Simulation summary

Ru2Al3 [I4/mmm], dissolved Ga, rich limits set by the pure elements or spontaneous vacancies, ignoring other compounds by r2SCAN (remark: this method missed its lab check; this route is in doubt) => equilibrium activation energy of diffusion by Ru vacancies, from its most stable site (Ru-rich) 8.04 eV, equilibrium activation energy of diffusion by Al vacancies, from its most stable site (Ru-rich) 2.89 eV, equilibrium activation energy of diffusion by Ru vacancies, from its most stable site (Al-rich) 3.66 eV, equilibrium activation energy of diffusion by Al vacancies, from its most stable site (Al-rich) 4.89 eV